hydroxylated monoclinic HfO2(-111) with 2.3 terminal and 2.3 bridging OH/nm², reaction O-Hf(OtBu)3* + H2O → O-Hf(OH)(OtBu)2* + tBuOH (co-reactant's ligand exchange; following O-H* + Hf(OtBu)4 → O-Hf(OtBu)3* + tBuOH; the grafted Hf is bonded to two O of the surface), 1.31 nm² surface cell
functional: r²SCAN+rVV10
length of the newly formed Hf-O bond in the product: 2.07 Å